We ran r2SCAN+rVV10 on the SiSe₂(110)/cubic LaAlO₃(110) interface and found that its work of separation (WoS) is 0.339 J m⁻², its shortest distance across the interface is 3.02 Å and its interface dipole is -0.502 eV. When the Mo(110)/LiTa₃O₈(110) interface, fit 2 is calculated with r2SCAN+rVV10 (remark: this method failed a lab check: work of separation), the work of separation (WoS) is 1.95 J m⁻².